First-principles data

Ge substituting for Si in BeAg2SiS4 (I-4) (1 in 5) was studied in r²SCAN+SOC, where its substitution energy equals 1.04 eV.

B-site Ga ($\mathrm{Ga_{B}}$) (next to 3 P and 1 Sb) in B3 P2 Sb1 (Imm2) (1 of 27 replaced) was studied in DFT (LDA) (remark: doubtful: it includes the strain energy of another functional's geometry), where its substitution energy equals 1.13 eV.

Within DFT-HSE06, Pt-site Bi ($\mathrm{Bi_{Pt}}$) in Pt1 S3 Se1 Sn1 (C2/m) (1 of 8 replaced) is found to have a substitution energy of 1.65 eV.

Sr substituting for Ba in BaMgLa2O5 (Immm) (1 in 5) was studied in DFT-PBEsol (remark: doubtful: it relaxed to a cell whose proportions differ from the given one's by over 8%), where its substitution energy equals 0.27 eV.

Cl substituting for S (site 3 of 3) in MgLa3AlS7 (P63) (1 in 14) was studied in DFT-PBEsol, where its substitution energy equals 0.65 eV.

Within DFT-HSE06, Sc substituting for Y in Mg3Y3CuZnAl (P-6) (1 in 9) (remark: doubtful: it includes the strain energy of another functional's geometry) is found to have a substitution energy of 0.34 eV.

A substitutional Mg atom ($\mathrm{Mg_{Ta}}$) in body-centered cubic Ta (1 of 32 replaced) was studied in MACE-MPA-0 (machine-learned potential), where its substitution energy equals 1.10 eV.

Mg-site Rh ($\mathrm{Rh_{Mg}}$) in beta-NaFeO2-type MgSiN$_{2}$ (1 of 8 replaced) was studied in DFT-HSE06, where its substitution energy equals 4.40 eV.